Simulation summary

We ran r2SCAN on CoGaV3Se8 in R3m and found that its volume per atom is 21 Å3/atom.
We ran PBE on CoAlF6 in Fm-3m and found that its volume per atom is 13 Å3/atom.
When HgWF6 in R-3 is calculated with r2SCAN, the volume per atom is 20 Å3/atom.
When Sr2NbMoO6 in P4/mbm is calculated with r2SCAN+rVV10, the volume per atom is 13 Å3/atom.